{"formula": "trigonal ordered ZnS0.8Te0.2", "sg": "P3m1, trigonal", "xc": "optB88-vdW", "remark": "doubtful: it includes the strain energy of another functional's geometry", "heat of formation [eV/atom]": -0.8}